crystal, space group, theory, remark, heat of formation [eV atom⁻¹]
SrCaMgPAs, "Cmc2₁, No. 36", r2SCAN meta-GGA, -, -1.28
AuScO₂, "R3̄m, No. 166", r2SCAN+D3(BJ), -, -2.45
YNi4Si6, I-42m, PET-OMat-S (machine-learned potential), -, -0.44
C50H48N6O2, P-1, DFT-LDA, doubtful: it includes the strain energy of another functional's geometry, -0.06
Ta₃Mn₂Ni, "Cmmm, No. 65", MACE-MPA-0 (machine-learned potential), -, -0.21
MoCoGaC, "P6₃mc, No. 186", r2SCAN meta-GGA, -, -0.06
Cd₂InBiO₆, "R3, No. 146", DFT (PBEsol), -, -1.20
BaCuPSe4, I-4, DFT (PBEsol), -, -0.65
FeCdSn5, Ama2, r2SCAN meta-GGA, -, 0.26
Ba₂AsBr, "R3̄m, No. 166", AM05, doubtful: it includes the strain energy of another functional's geometry, -1.61
Te₄As₃PO₂, "Cm, No. 8", MACE-MPA-0+D3(BJ) (machine-learned potential), -, -0.25
NbSCl₂, "C2, No. 5", PET-OMAD-S+D3(BJ) (machine-learned potential), -, -1.16
LiRuNiGa, "F4̄3m, No. 216", RPA@r2SCAN, doubtful: it includes the strain energy of another functional's geometry, -0.16
Ga3AlN2Sb2, Pm, SCAN+rVV10, doubtful: it includes the strain energy of another functional's geometry, -0.16
LiHfPd2, Fm-3m, r2SCAN-L, -, -0.58
BaCdBiF, "P4/nmm, No. 129", PET-MAD-S 1.6 (machine-learned potential), -, -1.96
Ti₃PdPt₂Si₃, "P3m1, No. 156", r2SCAN meta-GGA, -, -0.45
Ag2TcF6, P-3m1, revTPSS, doubtful: it includes the strain energy of another functional's geometry, -1.35
CaCoPtSi₂, "I4̄m2, No. 119", DFT-LDA, doubtful: it includes the strain energy of another functional's geometry, -0.84
Ir₇Ni, "Fm3̄m, No. 225", PET-OMat-S (machine-learned potential), -, 0.04
PtPd₂NiGe₄, "Pm, No. 6", WC, doubtful: it includes the strain energy of another functional's geometry, -0.46
Ca₂HfTiO₆, "P4/mbm, No. 127", MACE-MPA-0+D3(BJ) (machine-learned potential), -, -3.47
Pt₂CuZn, "Fm3̄m, No. 225", PET-OMAD-S (machine-learned potential), -, -0.35
TaW₃S₄Se₄, "Imm2, No. 44", optB88-vdW, doubtful: it includes the strain energy of another functional's geometry, -0.80
MgZnHg₂SeTe₃, "Amm2, No. 38", PET-OMat-S (machine-learned potential), -, -0.45
Fe₄Co₃Ni, "Pmmm, No. 47", SCAN, -, -0.19
Hf₃TiTe₈, "C2/m, No. 12", rev-vdW-DF2, -, -0.79
Pt₇Ni₄, "P1̄, No. 2", DFT (PBEsol), -, -0.05
La4BiSbS4, P4/mmm, HSE06 hybrid DFT, doubtful: it includes the strain energy of another functional's geometry, -1.62
Ba₃Cu₂P₄, "C2/m, No. 12", r2SCAN meta-GGA, -, -0.86
Pb₇S₂Se₂Te₃, "C2/m, No. 12", DFT (PBEsol), -, -0.45
Pd₆Au₅Ag, "P2/m, No. 10", r2SCAN meta-GGA, -, -0.10